Compound & Theory & Remark & Ti-C distance in the transition state (breaking bond) [Å] & Magnitude of the transition state's imaginary frequency (rigid slab) [cm-1] & Net Bader charge on the adsorbate in the transition state [e] & Zero-point correction to the forward barrier [eV] \\
\hline
reaction Ti(C2H5)CpCl2* → TiCpCl2* + C2H5* on Al-terminated γ-TiAl(110) & rev-vdW-DF2 & the program warned about an electronic state & 3.89 & 118 & -1.98 & -0.05 \\